First-principles data

compound & symmetry & theory & occupation n_2p per O atom & mean energy of the filled oxygen 2p states measured from the valence band edge [eV] \\
\hline
K$_2$CrO$_3$(SO$_4$) & P2$_1$/c, No. 14 & r2SCAN & 4.8 & -2.40 \\